Calculated properties

1. Pb2VO2(SeO3)2Cl (P2_1, #4): revPBE+D3 (remark: D3 may have made this false) E_f -1.30 eV/atom
2. PbFeO(BO3) (Pnma, #62): HSE06+D3 E_f -1.88 eV/atom
3. Sn2Ta2O7 (Fd-3m): HSE06, corrected for spin-orbit coupling E_f -2.20 eV/atom
4. gamma-CuTi-type ZrAg: r²SCAN+D4 E_f -0.11 eV/atom